* CaLa$_{2}$Au$_{8}$ (C2/m, no. 12): r2SCAN meta-GGA interband ε$_{2}$ at 3 eV 8.2, interband ε$_{2}$ at 5 eV 7.0
* La$_{2}$YMg$_{3}$Ir$_{2}$Pt (Amm2, no. 38): r2SCAN meta-GGA interband ε$_{2}$ at 0.5 eV 72, interband ε$_{2}$ at 0.75 eV 59, interband ε$_{2}$ at 1 eV 45, interband ε$_{2}$ at 1.25 eV 33, interband ε$_{2}$ at 1.5 eV 25, interband ε$_{2}$ at 2 eV 19